Computed values

Y4CuZn in No. 123 by r²SCAN -> ρ 5.169 g/cm³, mean nearest-neighbour distance 3.022 Å, length of lattice vector a 3.527 Å, unit cell dimension c 12.52 Å, average distance from the Cu site to its 8 nearest neighbors 3.004 Å
Au3AlRh2S6 in No. 12 by r²SCAN -> ρ 7.395 g/cm³, mean nearest-neighbour distance 2.317 Å, length of lattice vector a 6.119 Å, unit cell dimension b 10.61 Å, unit cell dimension c 7.332 Å, conventional unit-cell parameter β 106.4 deg
TaMoCN in No. 31 by r²SCAN -> ρ 12.05 g/cm³, mean nearest-neighbour distance 2.166 Å, length of lattice vector a 2.951 Å, unit cell dimension b 5.548 Å, unit cell dimension c 5.098 Å, average distance from the Mo site to its 6 nearest neighbors 2.167 Å
Zr3B4 in No. 71 by r²SCAN -> ρ 6.195 g/cm³, mean nearest-neighbour distance 2.149 Å, length of lattice vector a 3.212 Å, unit cell dimension b 3.553 Å, unit cell dimension c 14.89 Å, average distance from the Zr site to its first coordination shell 2.576 Å
ZnIr2Sn2 in No. 164 by r²SCAN -> ρ 12.62 g/cm³, mean nearest-neighbour distance 2.682 Å, length of lattice vector a 4.360 Å, unit cell dimension c 5.492 Å, average distance from the Zn site to its 6 nearest neighbors 2.679 Å
Mg3NCl2I in No. 6 by r²SCAN+rVV10 -> ρ 2.915 g/cm³, mean nearest-neighbour distance 2.225 Å, length of lattice vector a 6.465 Å, unit cell dimension b 3.744 Å, unit cell dimension c 6.703 Å, conventional unit-cell parameter β 91.97 deg
Zr4AgGa in No. 97 by r²SCAN -> ρ 7.225 g/cm³, mean nearest-neighbour distance 2.822 Å, length of lattice vector a 6.929 Å, unit cell dimension c 5.194 Å, average distance from the Ag site to its 10 nearest neighbors 2.867 Å
LiHfNO in Pmmn by GGA-PBEsol -> ρ 8.529 g/cm³, mean nearest-neighbour distance 2.119 Å, length of lattice vector a 3.159 Å, unit cell dimension b 4.269 Å, unit cell dimension c 6.220 Å, average distance from the Hf site to its 6 nearest neighbors 2.145 Å
C2INO in No. 2 by HSE06+D3 -> ρ 2.615 g/cm³, mean nearest-neighbour distance 1.360 Å, length of lattice vector a 4.376 Å, unit cell dimension b 7.187 Å, unit cell dimension c 7.992 Å, average distance from the I site to its first coordination shell 2.105 Å
TaZr2 in No. 191 by r²SCAN -> ρ 9.637 g/cm³, mean nearest-neighbour distance 2.889 Å, length of lattice vector a 4.953 Å, unit cell dimension c 2.948 Å, average distance from the Ta site to its 14 nearest neighbors 3.178 Å
TaNbSi2As2 in No. 99 by r²SCAN -> ρ 8.229 g/cm³, mean nearest-neighbour distance 2.609 Å, length of lattice vector a 3.501 Å, unit cell dimension c 7.900 Å, average distance from the Ta site to its 9 nearest neighbors 2.691 Å
In3Ga in Pm-3m by r²SCAN -> ρ 7.140 g/cm³, mean nearest-neighbour distance 3.241 Å, length of lattice vector a 4.584 Å, average distance from the Ga site to its 12 nearest neighbors 3.241 Å
SnPbSi2Se6 in No. 149 by r²SCAN+rVV10 -> ρ 5.252 g/cm³, mean nearest-neighbour distance 2.410 Å, length of lattice vector a 6.690 Å, unit cell dimension c 6.983 Å, average distance from the Se site to its first coordination shell 2.283 Å
Y4AlGaSi4 in C2/m by r²SCAN -> ρ 4.590 g/cm³, mean nearest-neighbour distance 2.683 Å, length of lattice vector a 7.078 Å, unit cell dimension b 8.675 Å, unit cell dimension c 7.084 Å, conventional unit-cell parameter β 110.1 deg
Cd3Te2Cl2 in No. 199 by r²SCAN -> ρ 5.258 g/cm³, mean nearest-neighbour distance 2.752 Å, length of lattice vector a 9.428 Å, average distance from the Cd site to its 4 nearest neighbors 2.760 Å
ZnAl4Si in No. 141 by r²SCAN -> ρ 3.141 g/cm³, mean nearest-neighbour distance 2.575 Å, length of lattice vector a 5.992 Å, unit cell dimension c 11.86 Å, average distance from the Zn site to its 8 nearest neighbors 2.570 Å
ScMnCuPt in No. 216 by r²SCAN -> ρ 9.407 g/cm³, mean nearest-neighbour distance 2.739 Å, length of lattice vector a 6.326 Å, average distance from the Cu site to its 8 nearest neighbors 2.739 Å
Mo3S5Se in No. 8 by r²SCAN+rVV10 -> ρ 5.207 g/cm³, mean nearest-neighbour distance 2.379 Å, length of lattice vector a 13.38 Å, unit cell dimension b 3.240 Å, unit cell dimension c 8.425 Å, conventional unit-cell parameter β 113.0 deg
BaIrO2 in No. 63 by r²SCAN -> ρ 8.704 g/cm³, mean nearest-neighbour distance 2.205 Å, length of lattice vector a 5.687 Å, unit cell dimension b 9.410 Å, unit cell dimension c 5.156 Å, average distance from the Ir site to its 4 nearest neighbors 2.029 Å
NbRh in No. 11 by r²SCAN -> ρ 10.28 g/cm³, mean nearest-neighbour distance 2.617 Å, length of lattice vector a 2.822 Å, unit cell dimension b 4.602 Å, unit cell dimension c 4.902 Å, conventional unit-cell parameter β 96.30 deg
Rb2PdCdHgCl8 in No. 8 by r²SCAN -> ρ 4.047 g/cm³, mean nearest-neighbour distance 2.511 Å, length of lattice vector a 11.65 Å, unit cell dimension b 6.781 Å, unit cell dimension c 9.574 Å, conventional unit-cell parameter β 108.4 deg
Zr4CN3 in No. 6 by r²SCAN -> ρ 6.251 g/cm³, mean nearest-neighbour distance 2.131 Å, length of lattice vector a 5.756 Å, unit cell dimension b 3.332 Å, unit cell dimension c 6.107 Å, conventional unit-cell parameter β 108.2 deg
Mg4CdZnO6 in Pm by HSE -> ρ 3.355 g/cm³, mean nearest-neighbour distance 1.984 Å, length of lattice vector a 5.637 Å, unit cell dimension b 5.649 Å, unit cell dimension c 5.766 Å, conventional unit-cell parameter β 90.08 deg
TaNbCo6 in No. 225, under biaxial strain of +3% in the (110) plane by r²SCAN -> ρ 10.70 g/cm³, mean nearest-neighbour distance 2.504 Å, smallest first-neighbour distance of niobium 2.504 Å, maximum first-shell Nb–neighbour separation r_max 2.623 Å, out-of-plane strain ε⊥ for the (110) orientation -1.673 %